Calculated properties

According to DFT-PBEsol, the (10-12) hexagonal La2BeGeSiB surface (P6_3mc) has an E_surf of 1.4 J/m2.
At the DFT-r2SCAN level, the (111) monoclinic Ba7Ir6O19 surface (C2/m) shows an E_surf of 0.8 J/m2.